First-principles data

DFT-PBEsol gives the (010) surface of AuAg [Pmmn] (12.1 Å film) a calculated energy band gap of 0.00 eV.
DFT-r2SCAN predicts that wurtzite boron phosphide (remark: doubtful) has a mean clamped-ion dielectric constant of 8.673 and a direction-averaged n(0) of 2.945. Measurements on BP (F-43m) find a refractive index of 3.26 (at 514.5 nm, 298 K, Brewster angle). Measurements on BP (zinc-blende, F-43m) find an electronic permittivity of 8.2.